DFT results

r2SCAN gives a (111) slab of iron (space group No. 225) (21.6 Å film) (remark: doubtful) a density of states within about 0.2 eV of the Fermi level of 1.730 states/eV per atom. PBEsol gives the (010) surface of CaHfPt2 (space group Amm2) (10.1 Å film) a density of states within about 0.2 eV of the Fermi level of 0.632 states/eV per atom. PBEsol gives MnP-type nickel germanide a density of states within about 0.2 eV of the Fermi level of 0.299 states/eV per atom. PBEsol predicts that NbRu2Al (space group P4/mmm) has a density of states within about 0.2 eV of the Fermi level of 0.310 states/eV per atom and a mean Fermi velocity of 4.424 10⁵ m/s. AM05 gives a (001) slab of fcc iridium (7.7 Å film) a density of states within about 0.2 eV of the Fermi level of 1.525 states/eV per atom. PBE gives the (10-11) surface of hcp Y (space group P63/mmc) (8.2 Å film) a density of states within about 0.2 eV of the Fermi level of 2.211 states/eV per atom. LDA predicts that a (110) slab of V2MnFe (space group No. 123) (4.0 Å film) has a density of states within about 0.2 eV of the Fermi level of 1.110 states/eV per atom and a largest spin moment on one atom of 0.000 μB. PBE predicts that the (100) surface of CaGa3Si (space group I4mm) (4.5 Å film) has a density of states within about 0.2 eV of the Fermi level of 0.572 states/eV per atom.